Computed values

Si(100)-2×1 with both atoms of every dimer capped by a single H, reaction Si-H* + SiMe3(NMe2) → Si-NMe2* + SiHMe3 (ligand's swap with surface hydrogen), 1.18 nm² cell by r2SCAN+rVV10 (remark: not checked against measurements) => E_ads before reaction (negative = bound) -0.43 eV, overall reaction energy, from separated reactants to separated products -0.03 eV, reaction energy from separated reactants to adsorbed products, before desorption -0.31 eV, product desorption energy 0.29 eV
amorphous SiO2 with 4.1 F per nm², ligand transfer F* + SiHCl(CH3)2 → Cl* + SiHF(CH3)2, which hands Cl to a top Si atom (originally bonded to 3 O and 1 F), 1.45 nm² cell by ωB97M-V//r2SCAN+rVV10 with a CCSD(T) cluster correction (remark: not checked against measurements; one patch of a glass that a learned potential made) => E_ads before reaction (negative = bound) -0.50 eV, net reaction energy including product desorption, relative to the separated reactants 0.20 eV, reaction energy from the separated reactants to the adsorbed products, before desorption -0.15 eV, E_des of the gaseous product 0.35 eV